At the r2SCAN level, the terbium manganese selenide Tb2MnSe4 [Fd-3m] shows a cell volume per atom of 27.9 Å³/atom.
At the r2SCAN+rVV10 level, Zr2Se3S3 [Pm] shows a cell volume per atom of 22.4 Å³/atom.
At the HSE06 level, the strontium palladium oxide SrPd3O6 [Cmmm] shows a cell volume per atom of 11.9 Å³/atom.
According to HSE06+D3, ZnGa2GeN4 [I-42m] has a cell volume per atom of 11.1 Å³/atom.
According to r2SCAN, the bismuth molybdenum oxide Bi6MoO12 [R-3] has a cell volume per atom of 15.4 Å³/atom.
At the r2SCAN level, Zn2TiON2 [Cmc21] shows a cell volume per atom of 12.1 Å³/atom.
At the r2SCAN level, the scandium hafnium titanium nitride ScHfTi6N8 [Fm-3m] shows a cell volume per atom of 10.0 Å³/atom.
According to r2SCAN+rVV10, CuCd2GaSe2S2 [Cm] has a cell volume per atom of 23.0 Å³/atom.